* amorphous SiO2 surface with 4.1 OH groups per nm², band of the antisymmetric deformation of CH3 bonded to Si (4 modes per cell) at the reacting site after the step O-H* + SiMe3(OMe) → O-SiMe2(OMe)* + CH4, A_cell = 1.5 nm²: rev-vdW-DF2 (remark: such values missed their lab check in r2SCAN+rVV10; one small patch, and a learned potential made the glass; the product may have lower forms) harmonic vibrational frequency (intensity-weighted average) 1405 cm⁻¹